DFT results

- transfer of one acetylacetonate ligand from adsorbed Ru(acac)3 to the Ru(101̄1) surface to leave adsorbed Ru(acac)2, acac: acetylacetonate: RPBE//rev-vdW-DF2 (remark: close to its periodic image, so may depend on the cell's size) activation barrier relative to the adsorbed reactant 0.28 eV
- elementary step CH₃C(O)CC(CH)O* + * → CH₂C(O)CC(CH)O* + H* on Mo(110): r²SCAN+rVV10//rev-vdW-DF2 (remark: the same calculation in rev-vdW-DF2 missed its lab check) activation barrier relative to the adsorbed reactant 0.91 eV
- reaction Si(CH3)(N(C(CH3)(NCH3))(CH3))* → Me-amd* + SiCH3* on Ir(111), Me-amd: N,N'-dimethylacetamidinate: optB88-vdW//rev-vdW-DF2 (remark: the same calculation in rev-vdW-DF2 missed its lab check) activation barrier relative to the adsorbed reactant 0.22 eV
- decomposition of adsorbed acetylacetonate to CH₃C(O)CHC(CH₂)O* and H* over Rh(111), acac: acetylacetonate: RPBE//rev-vdW-DF2 activation barrier relative to the adsorbed reactant 0.43 eV
- elementary step Al(CH₃)Cl* + * → Al(CH₃)* + Cl* on Cu(111): optB88-vdW//rev-vdW-DF2 (remark: the same calculation in rev-vdW-DF2 missed its lab check; the saddle has no imaginary mode on a rigid slab) activation barrier relative to the adsorbed reactant 0.31 eV